DFT results

## Ca₂Pt₂Pd₂P₃ in I4̄m2
BLYP results
mean density of states in a window of roughly ±0.2 eV centred on E_F: 0.409 states/eV per atom

## Ir4Al, (100) film, about 9 Å thick ({310} on the underlying cubic axes)
LDA results
mean density of states in a window of roughly ±0.2 eV centred on E_F: 0.919 states/eV per atom

## LaCr2P2 in I4/mmm
HSE03 results
mean density of states in a window of roughly ±0.2 eV centred on E_F: 0.429 states/eV per atom
near-E_F spin polarization: -26.43 %
maximum atom-resolved spin moment: 2.516 Bohr magnetons

## ordered Zr₀.₅Ti₀.₅Mn₂, (101̄0)-oriented slab, approx. thickness 12 Å, Fe instead of the outermost Mn
PBEsol results
remark: doubtful
mean density of states in a window of roughly ±0.2 eV centred on E_F: 1.262 states/eV per atom
near-E_F spin polarization: -5.56 %
maximum atom-resolved spin moment: 2.188 Bohr magnetons

## La₂RhSn₄ in Amm2
r2SCAN results
mean density of states in a window of roughly ±0.2 eV centred on E_F: 0.502 states/eV per atom
VRH shear modulus G: 33.92 GPa
Young's modulus E in the Hill approximation: 87.10 GPa
Poisson's ratio ν_H in the Hill approximation: 0.284
polycrystalline P-wave velocity: 3.871 km/s
transverse sound velocity v_t of the polycrystalline aggregate: 2.127 km/s

## SrMgAu₂Ga₂(101̄0) surface in P3̄m1, 15.4 Å thick film
HSE06 results
mean density of states in a window of roughly ±0.2 eV centred on E_F: 0.379 states/eV per atom

## FeCo₄Ge, (100)-oriented slab, around 15 Å in thickness, indices relative to the ordered structure's axes, outermost Co exchanged for Pt
LDA results
mean density of states in a window of roughly ±0.2 eV centred on E_F: 1.100 states/eV per atom
near-E_F spin polarization: -40.46 %
maximum atom-resolved spin moment: 2.478 Bohr magnetons

## V₄Al₅(001) surface in I4/mmm, 7.1 Å thick film
r2SCAN+rVV10 results
mean density of states in a window of roughly ±0.2 eV centred on E_F: 0.694 states/eV per atom

## SrZn2GeSi in I4mm, (100) surface, 4.3 Å film
r2SCAN+SOC results
mean density of states in a window of roughly ±0.2 eV centred on E_F: 0.315 states/eV per atom

## Zr₃Al₂(100) surface in P4₂/mnm, 11.4 Å thick film
HSE06 results
mean density of states in a window of roughly ±0.2 eV centred on E_F: 0.862 states/eV per atom

## Pt₇Ga₂Sn in I4/mmm
LDA (VWN) results
mean density of states in a window of roughly ±0.2 eV centred on E_F: 0.334 states/eV per atom

## Ba4CaAg in P4/mmm
WC results
mean density of states in a window of roughly ±0.2 eV centred on E_F: 1.156 states/eV per atom

## Rh2CuAl8 in C2/m, (010) surface, 13.6 Å film
HISS results
mean density of states in a window of roughly ±0.2 eV centred on E_F: 0.210 states/eV per atom

## Ni₇In₃(010) surface in C2/m, 5.7 Å thick film
HSE06 results
mean density of states in a window of roughly ±0.2 eV centred on E_F: 0.467 states/eV per atom

## Ba₃Al₂GeSi, (100)-oriented slab, around 11 Å in thickness, indices relative to the ordered structure's axes, outermost Al exchanged for Cd
PBEsol results
mean density of states in a window of roughly ±0.2 eV centred on E_F: 0.738 states/eV per atom

## CaMg₅Cu₂ in Immm
r2SCAN+rVV10 results
mean density of states in a window of roughly ±0.2 eV centred on E_F: 0.444 states/eV per atom

## CaAuAs in P6̄m2
BEEF-vdW results
mean density of states in a window of roughly ±0.2 eV centred on E_F: 0.261 states/eV per atom
mean carrier speed at the Fermi energy: 4.269 10⁵ m/s

## Ti₆In₂N(111) surface in Fm3̄m, 19.1 Å thick film
vdW-DF2 results
mean density of states in a window of roughly ±0.2 eV centred on E_F: 1.430 states/eV per atom

## Ti₂Pt, (100)-oriented slab, approx. thickness 8 Å, Cu instead of the outermost Pt
HISS results
mean density of states in a window of roughly ±0.2 eV centred on E_F: 0.721 states/eV per atom

## CaPdAgZn in R3m, (11-20) surface, 8.8 Å film
r2SCAN+SOC results
mean density of states in a window of roughly ±0.2 eV centred on E_F: 0.422 states/eV per atom

## SrRh2Sn2 in I4/mmm, (101) surface, 8.2 Å film
r2SCAN results
mean density of states in a window of roughly ±0.2 eV centred on E_F: 0.468 states/eV per atom

## AuAg₂(100) surface in Immm, 7.1 Å thick film
r2SCAN+SOC results
remark: doubtful
mean density of states in a window of roughly ±0.2 eV centred on E_F: 0.381 states/eV per atom

## Ni3AsS, (010) film, about 13 Å thick (on the ordered crystal's own axes), with Se for the outermost S
r2SCAN results
mean density of states in a window of roughly ±0.2 eV centred on E_F: 0.722 states/eV per atom

## Sc₄ZrAg₅(101) surface in P4/mmm, 9.9 Å thick film
PBEsol results
mean density of states in a window of roughly ±0.2 eV centred on E_F: 1.188 states/eV per atom